Cd₂Ca₃As₂Se₂ [#166], neutral Se monovacancy, μ_Se at the Se-rich limit; r²SCAN; formation enthalpy: 5.14 eV
intermetallic V₃Ag [#129], (001) surface; r²SCAN; specific surface energy: 1.05 J/m2
CsNdTe2 [P63/mmc]; vdW-DF-cx; calculated density: 5.51 g/cm³; formation energy ΔE_cp relative to the most competing phases: -88 meV per atom
antifluorite K2O [Fm-3m]; HSE; calculated band gap: 3.15 eV